crystal, space group, theory, formation energy from the elements [eV/atom]
KBOS, C2, GGA-PBE, -1.61
TmRuGa3, Pm-3m, r2SCAN meta-GGA, -0.63
As4S3, R3, r2SCAN meta-GGA, -0.07
LaTiSbO6, P312, GGA-PBE, -2.58
W3Al, P4/mmm, GGA-PBE, 0.14
CsSn, I-4, r2SCAN meta-GGA, -0.35
CsAlTi2O6, P-1, r2SCAN+rVV10, -3.21
LaAc3Te6, R-3c, r2SCAN+D4, -1.85